First-principles data

Within PET-MAD-S 1.6 (machine-learned potential), κ-Co3AlC (sheared by +1.5% between the [110] and [001] axes) is found to have a strain energy of 0.668 meV per atom and a shearing stress (τ) of 1.499 GPa.
Within rev-vdW-DF2, GeScSbTe4 (R3m, No. 160) (-0.8% (0001) biaxial strain) is found to have an out-of-plane strain normal to (0001) of 0.780 %.